DFT results

| Crystal | Space group | Method | Result |
|---|---|---|---|
| BiTa₂O₆F | Imma | r2SCAN | average Bader charge of Bi 2.18 e; average Bader charge of Ta 3.07 e; average Bader charge of O -1.26 e; average Bader charge of F -0.74 e |
| NdRhGe2 | Cmcm | r2SCAN | average Bader charge of Nd 1.59 e; average Bader charge of Rh -0.97 e; average Bader charge of Ge -0.31 e |
| Tl₂InUI₆ | R3 | r²SCAN+U | average Bader charge of Tl 0.64 e; average Bader charge of In 0.68 e; average Bader charge of U 1.88 e; average Bader charge of I -0.64 e |
| Ba₂YbBiO₆ | R-3 | r2SCAN | average Bader charge of Ba 1.59 e; average Bader charge of Yb 2.14 e; average Bader charge of Bi 2.59 e; average Bader charge of O -1.32 e |